Crystal & Space group & System & Method & Remark & Result \\
\hline
vacant O site near the junction of Si$_4$O$_5$N$_2$ with the (001) surface of Si & - & 0.8 Å into the amorphous Si4O5N2 from interface 1, total charge 0, reaction: among the atoms of Si-Si + H2, a step that breaks H-H and forms Si-H and Si-H & RPBE & one path at one site in one model; a more direct path may be much lower; not checked against measurements & saddle-point energy relative to the neutral site and H$_2$ at infinite separation 1.47 eV \\
gaseous GeCl(OH)3 & - & name: chlorotrihydroxygermane & binary-encounter-Bethe (BEB) theory on Hartree-Fock orbitals with an ωB97M-V threshold & not checked against measurements & peak total electron-impact ionisation cross-section 10.5 Å²; electron ionization (EI) cross-section peak energy 86 eV \\
gas-phase reaction Zn(NHtBu)2 → Zn(NH2)(NHtBu) + Me2C=CH2 & - & - & ωB97M(2)//PBE0-D3(BJ) & not checked against measurements & ΔH$_{rxn}$ at 298 K 66.8 kJ mol⁻¹ \\
non-crystalline In–Ga–Zn oxide with [In]:[Ga]:[Zn] = 3:1:1 & - & Zn atom (bonded to 3 O; to 4 O without the defect; 2.67 Å from the defect) at an O vacancy holding two H (charge +2; as one H on metal and a hydroxyl; the missing O was bonded to 2 In and 2 Zn; nearest metals In at 2.0 Å, Zn at 2.2 Å, In at 2.4 Å, Zn at 2.7 Å and Zn at 3.1 Å) & LAK on r²SCAN geometries & such values missed their lab check; a learned potential made the glass & QCC C_Q for Zn-67 51.9 MHz \\
gas-phase dissociation Ge(dmamp) → Ge + dmamp & - & dmamp: 1-dimethylamino-2-methyl-2-propoxo & PBE0-D3(BJ)//ωB97X-D3(BJ) & not checked against measurements; an atom's spin-orbit lowering may be too small & ΔE$_{diss}$(0 K) 4.14 eV \\
cluster of 3 Mn atoms on a WS$_2$ monolayer & - & lowest-energy structure found, unreacted with the surface & r²SCAN+rVV10 & this method missed its lab check; rests on an intact structure that is metastable against reacting with the surface & energy cost of splitting off one atom as an isolated adatom 1.42 eV \\
H at an interstitial site in amorphous In-Ga oxide (In:Ga = 1:5 at. ratio) & - & mean over 6 sites with 2 Ga around the site, Fermi level at the conduction band minimum, against ½H2 & hybrid DFT (HSE06) & a learned potential made the glass; not checked against measurements & E$_{form}$ at charge -1 (only hydride sites included at charge -1) 0.96 eV \\
Al adatom on CuAl(11-1) (C2/m phase, Al-terminated) & - & surface atoms shifted to the lowest-energy configuration found at the cut's own periodicity, cell setting with β = 125° & r²SCAN + transition-state theory with r²SCAN vibrations & this method missed its lab check on pure metals' adatoms; its lowest form is Al vacancy plus 2 × Al adatom; a lower form of the defect may exist; this form of the face wouldn't be stable in equilibrium; the path runs obliquely to this direction & log10 D$_{defect}$ (cm²/s) at 300 °C, ⊥ [1-10] -8.7 \\
amorphous Si$_3$N$_4$ film surface with NH$_2$ and NH site densities of 4.3 and 4.3 nm⁻², respectively & - & Mo(CO)6 adsorbed on a full inhibitor layer of 1,2,4-triazole (bound by triazole + NH2* → C2H2N3* + NH3; 3.4 per nm²), less one molecule per cell,, in-plane cell area 1.16 nm² & transition-state theory on ωB97M-V//r²SCAN+rVV10 & not checked against measurements; one patch of a glass that a learned potential made; the slab has a lower form; with estimated vibrations & activation energy for molecular desorption from the Arrhenius equation at 250 °C 0.68 eV; log10 of the rate coefficient for molecular desorption in s⁻¹ at 150 °C 8.3; log10 of the rate coefficient for molecular desorption in s⁻¹ at 250 °C 9.9; log10 of the rate coefficient for molecular desorption in s⁻¹ at 350 °C 10.9 \\
RhCl(CO)$_2$_ad → Rh(CO)$_2$_ad + Cl_ad on RhSi(011) (MnP-type, Si-terminated, axes b < a < c) & - & - & r²SCAN+rVV10//rev-vdW-DF2 & the same calculation in rev-vdW-DF2 missed its lab check; it probably has a faster way to split & energy barrier for the surface reaction from the adsorbed initial state 0.21 eV; apparent activation barrier, referenced to the gas-phase reactant -3.62 eV \\
gas-phase ion-pair formation e⁻ + EtCHO → CH2CH2CHO⁺ (much stretched) + H⁻ + e⁻ & - & parent molecule: propanal & ωB97M-V//ωB97X-D3(BJ) & not checked against measurements; DFT may falsely share the charge between the ion's pieces & thermodynamic threshold (T = 0 K) 11.63 eV \\
reactant complex of the gas-phase reaction Al(CH3CH(CH3)O)(CH3)2 + Si(OH)2(OSiH3)2 → Al(OSi(OH)(OSiH3)2)(CH3CH(CH3)O)(CH3) + CH4 & - & singlet; second reactant: a molecular model of a geminal silanol; surface modeled: silica & ωB97M-V//ωB97X-D3(BJ) & not checked against measurements & enthalpy change from the free reactants at 298 K -106.5 kJ mol⁻¹ \\
a free-standing (110) film of 8 cation layers cut from monoclinic (P21/c) HfO2 & - & 2×1 cell, bare & r²SCAN+rVV10 & not checked against measurements & interlayer spacing between cation layers 1 and 2 (numbered from the surface, averaged over both faces) 1.256 angstrom; interlayer spacing between cation layers 2 and 3 (numbered from the surface, averaged over both faces) 2.256 angstrom; interlayer spacing between cation layers 3 and 4 (numbered from the surface, averaged over both faces) 1.427 angstrom; interlayer spacing between cation layers 4 and 5 (numbered from the surface, averaged over both faces) 2.163 angstrom \\
CH$_3$CH(a) → CH$_3$C(a) + H(a) on the Al-terminated (110) face of Al$_3$Ta & - & - & RPBE//rev-vdW-DF2 & - & energy barrier for the surface reaction from the adsorbed initial state 1.06 eV \\
Σ67 (972)[-111] symmetric tilt grain boundary in fcc Rh & - & - & DFT (r2SCAN) & this method missed its lab check & grain-boundary energy γ$_{GB}$ 1.563 J/m²; excess volume per unit area 0.32 angstrom \\
non-crystalline SiO$_2$ with 4.1 surface OH groups per square nanometer & - & reaction Mo(CO)6 → Mo(CO)5* + CO at a full inhibitor layer of butylphosphonic acid (bound by BuPO3H2 + OH* → PC4H10O3* + H2O; 3.4 per nm²), less one molecule per cell,, in-plane cell area 1.45 nm² & rev-vdW-DF2//r²SCAN+rVV10 & not checked against measurements; one patch of a glass that a learned potential made; the slab has a lower form & E(adsorbed products) − E(separated reactants) 1.19 eV; overall energy change of reaction from isolated reactants to isolated products 1.32 eV \\
CHCHCHCHC adsorbed on the Al/Ir termination of IrAl(110) & - & - & RPBE//rev-vdW-DF2 & the same calculation in rev-vdW-DF2 missed its lab check & E$_f$ (vs. CH$_4$(g), H$_2$(g)) 7.67 eV \\
bare Ru(0001) & - & reaction HfCl4 → HfCl3* + Cl* at a full inhibitor layer of diethyl disulfide (bound by Et2S2 → 2 C2H5S*; 2.5 per nm²), less one molecule per cell,, 1.57 nm² cell & optB88-vdW//r²SCAN+rVV10 & not checked against measurements; from a constrained structure, not a true saddle; the inhibitors move aside, over an unknown barrier & transition-state energy relative to the separated reactants -2.46 eV; surface reaction barrier starting from the adsorbed state 0.25 eV; shift of the transition-state energy by the inhibitor, inhibited less uninhibited surface, each at its best site -0.22 eV \\
Cu$_2$O(100) with 5.6 bridging OH/nm² (model of native copper oxide) & - & reaction OH* + aniline → NHPh* + H2O, in-plane cell area 1.43 nm² & r²SCAN+rVV10 & - & ZPE contribution to the energy of the transition state measured from the separated reactants -0.08 eV \\
amorphous-phase InGaZnO$_4$ & - & O atom (bonded to 1 In, 2 Ga and 1 Zn; 3.24 Å from the defect) at an O vacancy holding one H (charge -1; as H on metal; the missing O was bonded to 1 In, 1 Ga and 1 Zn; nearest metals In at 1.9 Å, Ga at 2.1 Å, Zn at 2.1 Å, Ga at 2.8 Å and Ga at 3.2 Å) & DFT (r2SCAN) & not checked against measurements; a learned potential made the glass; it may ionize in a larger cell; metals trap two of the electrons, and in HSE06 such forms are almost never as stable as charge +1; without the cell's charged background, about 0.2 eV higher per unit of positive charge; with the core hole its sign may differ & initial-state O 1s core-level binding energy shift relative to the O average in the defect-free film 0.48 eV; O 1s BE shift (initial state only, same atom, defective minus pristine) 0.01 eV \\
amorphous TaN & - & melt-quenched & LDA on PBEsol geometries & a learned potential made the glass & D(E$_F$) 0.34 states/(eV atom); energy above the P-6m2 crystal 0.516 eV/atom \\
Mo & Im-3m & Rh on Mo's site at the coherent twin boundary on (112) & PBEsol on r²SCAN geometries & not checked against measurements & E$_{seg}$ at the site nearest the fault plane, negative for binding -0.495 eV; segregation energy at the lowest-energy site near the fault (negative = bound) -0.556 eV \\
pristine Co(0001) & - & reaction Ru(tmm)(CO)3 → Ru(tmm)(CO)2* + CO* (Ru(tmm)(CO)3 = tricarbonyl(trimethylenemethane)ruthenium) at a full inhibitor layer of ethanol (bound by EtOH → C2H5O* + ½ H2; 5.4 per nm²), in-plane cell area 1.47 nm² & optB88-vdW//r²SCAN+rVV10 & not checked against measurements; from a constrained structure, not a true saddle; the inhibitors move aside, over an unknown barrier; the top may be a constrained point on the way into the layer & transition-state energy relative to the separated reactants 1.37 eV; shift of the transition-state energy by the inhibitor, inhibited less uninhibited surface, each at its best site 3.59 eV \\
bare TiN(100) & - & reaction RuCp2 → C10H9Ru* + H* (by C-H scission, with the H going to the surface's N; RuCp2 = bis(cyclopentadienyl)ruthenium) at a full inhibitor layer of butanal (bound by butanal → C4H7O* + ½ H2; 5.6 per nm²), less one molecule per cell,, 1.78 nm² cell & rev-vdW-DF2//r²SCAN+rVV10 & not checked against measurements; a spectator ligand has slipped on or left its metal; an unconfirmed saddle & transition-state energy relative to the separated reactants 2.91 eV; surface reaction barrier starting from the adsorbed state 3.39 eV; shift of the transition-state energy by the inhibitor, inhibited less uninhibited surface, each at its best site 2.49 eV \\
gaseous Bi(SiH3)3 & - & name: tris(silyl)bismuth & binary-encounter-Bethe (BEB) theory on Hartree-Fock orbitals with an ωB97M-V threshold & not checked against measurements & total EI cross section (70 eV) 18.2 Å²; total EI cross section (100 eV) 16.6 Å²; total EI cross section (200 eV) 12.0 Å²; total EI cross section (500 eV) 6.53 Å²; total EI cross section (1000 eV) 3.84 Å² \\
the reaction AlH(CH3)2* → Al(CH3)2* + H* on Al-terminated θ-CuAl2(001) precovered with 6.8 CH3 per nm² & - & 1.46 nm² cell & optB88-vdW//rev-vdW-DF2 & the same calculation in rev-vdW-DF2 missed its lab check on clean surfaces' barriers; the surface itself rearranges; the layer rearranges into a higher form than its reference, and a lower one may exist; the barrier may be too high, as the path starts above the reactants' lowest state & energy barrier for the surface reaction from the adsorbed initial state 0.64 eV; reverse barrier height, E$_b$,rev, from products at infinite separation on the surface 0.33 eV \\
an isolated pair of neutral Li and Cs atoms & - & lowest electronic state found, relative to the separate atoms & scalar-relativistic PBE0 & not checked against measurements & E$_{int}$ at R = 2.4 Å 0.763 eV; E$_{int}$ at R = 2.6 Å 0.294 eV; E$_{int}$ at R = 2.8 Å -0.057 eV; E$_{int}$ at R = 3 Å -0.307 eV \\
H_S point defect in suspended monolayer 1T-HfS$_2$ & - & - & r²SCAN+rVV10 & depends on the cell's size; not checked against measurements & E$_f$ (q = 0) relative to H$_2$ gas and α-S 2.77 eV \\
amorphous SiO_x network with stoichiometry x = 1.5 (represented by Si$_{44}$O$_{66}$) & - & one H2O molecule, bottleneck of one cell, ring = 10 Si + 9 O, d(bottleneck center–nearest atom) = 2.52 Å in the unperturbed host, guest–host d$_{min}$ = 1.76 Å for H···O & transition-state theory on r²SCAN+rVV10 & not checked against measurements; the glass is a bond-switching model; may hold only below about 10^2 Pa; uncertain by an order of magnitude or more; a real film may be far more permeable & log_10 of the 25 °C dilute-gas permeability through that cell, expressed in mol s⁻¹ m⁻¹ Pa⁻¹ -13.1 \\
amorphous In-Ga-Zn oxide (In:Ga:Zn = 5:1:6) & - & O atom (of a hydroxyl; neighbours Zn at 2.01 Å (which has 4 O), In at 2.17 Å (5 O), Zn at 2.32 Å (5 O); H at 0.990 Å; 0.99 Å from the defect) at interstitial H (charge +1; as a hydroxyl; nearest metals Zn at 2.4 Å, Zn at 2.4 Å, In at 2.5 Å, Zn at 2.8 Å and In at 2.9 Å) & LAK with a full core hole on r²SCAN geometries & such values missed their lab check; a learned potential made the glass & ΔE$_{onset}$ (O K-edge XAS, relative to the same atom without the defect) 1.98 eV; O K-edge NEXAFS centroid shift referenced to the same atom without the defect 1.61 eV \\
one Ga atom on free-standing graphene with a trivacancy & - & - & RPBE on r²SCAN+rVV10 geometries & not checked against measurements; the path didn't fully converge; leaving the opening costs more & trans-sheet penetration energy barrier measured from the deepest adsorption or binding site 1.40 eV \\
polar Pca2₁ phase of ZrO$_2$ with 6.25 cat.% Fe and compensating vacancies on 1.56% of O sites & - & stress-free, one Zr$_{30}$Fe$_2$O$_{63}$ SQS, monodomain, 1 = long axis, 3 = polarization direction with fluorite as the nonpolar reference & r²SCAN+rVV10 & not checked against measurements & d33 piezoelectric coefficient -1.6 pm/V; d31 piezoelectric coefficient -2.1 pm/V; d32 piezoelectric coefficient -3.6 pm/V; d15 piezoelectric coefficient -2.5 pm/V; d24 piezoelectric coefficient 11.1 pm/V; piezoelectric strain coefficient d33,f of a laterally clamped film, along c -3.45 pm/V \\